Calculated properties

With DFT (LDA), we obtain for monoclinic CNNbTi (#11) (remark: doubtful: it includes the strain energy of another functional's geometry) a formation enthalpy of -1.3 eV atom⁻¹.
With PBEsol+D3(BJ), we obtain for orthorhombic CsH2I (#59) a formation enthalpy of -1.1 eV atom⁻¹.
With DFT (PBEsol), we obtain for monoclinic La3P3SeSr3Te2 (#8) a formation enthalpy of -1.6 eV atom⁻¹.
Calculations on orthorhombic Ag-Pt compound Ag5Pt (#47) with DFT (r2SCAN) yield a formation enthalpy of 0.0 eV atom⁻¹.
Calculations on hexagonal calcium iridium phosphide CaIrP (#187) with DFT (LDA) yield a formation enthalpy of -0.9 eV atom⁻¹.
With DFT (LDA), we obtain for rhombohedral ordered In0.5Al0.5P0.5As0.5 (#160) a formation enthalpy of -0.4 eV atom⁻¹.
With PET-MAD-S 1.6 (machine-learned potential), we obtain for cubic Ru-Cu-Zn compound RuCuZn2 (#225) a formation enthalpy of -0.1 eV atom⁻¹.
Calculations on rhombohedral Nb-V-Ni compound Nb2V3Ni (#166) with PET-OMat-S (machine-learned potential) yield a formation enthalpy of -0.1 eV atom⁻¹.
Calculations on trigonal BSe (#164) with vdW-DF3-opt2 (remark: doubtful: it includes the strain energy of another functional's geometry) yield a formation enthalpy of -0.2 eV atom⁻¹.
Calculations on trigonal Al6As3PSb2 (#156) with GAM yield a formation enthalpy of 0.3 eV atom⁻¹.
Calculations on tetragonal Sc-Au-Ga compound Sc4AuGa3 (#123) with DFT (r2SCAN) yield a formation enthalpy of -0.7 eV atom⁻¹.
With DFT (LDA), we obtain for tetragonal Ba-Y compound Ba3Y (#123) a formation enthalpy of 0.2 eV atom⁻¹.
With PET-OMat-S (machine-learned potential), we obtain for tetragonal ordered CsNa0.5Li0.5S (#115) a formation enthalpy of -1.1 eV atom⁻¹.
With PET-OMAD-S (machine-learned potential), we obtain for hexagonal Re-Os compound ReOs7 (#187) a formation enthalpy of 0.0 eV atom⁻¹.
Calculations on rhombohedral Zr-Au-Al compound Zr2AuAl3 (#166) with PET-OMat-S (machine-learned potential) yield a formation enthalpy of -0.6 eV atom⁻¹.
Calculations on tetragonal BNa2O4Sc (#82) with DFT (r2SCAN) yield a formation enthalpy of -2.6 eV atom⁻¹.
With DFT (LDA), we obtain for rhombohedral sodium calcium tin chloride Na2CaSnCl6 (#146) a formation enthalpy of -1.9 eV atom⁻¹.
Calculations on orthorhombic B2NP (#31) with DFT (PBEsol) yield a formation enthalpy of -0.4 eV atom⁻¹.
With TM, we obtain for ZrTaWMo (Pm) (remark: doubtful: it includes the strain energy of another functional's geometry) a formation enthalpy of 0.1 eV atom⁻¹.
With DFT (PBEsol), we obtain for orthorhombic zirconium tungsten boride ZrWB4 (#71) a formation enthalpy of -0.6 eV atom⁻¹.
With PET-MAD-S 1.6 (machine-learned potential), we obtain for Cs2Y2MgCdSe6 (Amm2) a formation enthalpy of -1.7 eV atom⁻¹.
With TM, we obtain for tetragonal Au-Ni-Zn compound AuNi2Zn (#119) a formation enthalpy of -0.1 eV atom⁻¹.
Calculations on trigonal Sr-Zn compound Sr2Zn3 (#164) with PET-OMat-S (machine-learned potential) yield a formation enthalpy of -0.2 eV atom⁻¹.
With WC, we obtain for Sc3Al3P2O6 (C2/m) (remark: doubtful: it includes the strain energy of another functional's geometry) a formation enthalpy of -2.4 eV atom⁻¹.
Calculations on tetragonal Co-Cu compound CoCu8 (#139) with r²SCAN+rVV10 yield a formation enthalpy of 0.1 eV atom⁻¹.
Calculations on hexagonal calcium lutetium sulfide CaLuS2 (#194) with MS2 (remark: doubtful: it includes the strain energy of another functional's geometry) yield a formation enthalpy of -2.1 eV atom⁻¹.
Calculations on LaRhBN (P4/nmm) with optPBE-vdW yield a formation enthalpy of -1.2 eV atom⁻¹.
With DFT (r2SCAN), we obtain for Na2ScInI4Br2 (P-1) a formation enthalpy of -1.5 eV atom⁻¹.
Calculations on tetragonal Hf-Mo-Cu compound Hf2MoCu (#123) with rev-vdW-DF2 yield a formation enthalpy of -0.2 eV atom⁻¹.
With DFT (LDA), we obtain for tetragonal Mg-Sr-Al compound MgSr2Al7 (#115) a formation enthalpy of -0.2 eV atom⁻¹.
With r²SCAN+rVV10+SOC, we obtain for tetragonal BaCa6KLa3Sr (#107) a formation enthalpy of 0.1 eV atom⁻¹.
With PET-OMat-S+D3(BJ) (machine-learned potential), we obtain for monoclinic ordered CaAuAs0.5P0.5 (#12) a formation enthalpy of -0.9 eV atom⁻¹.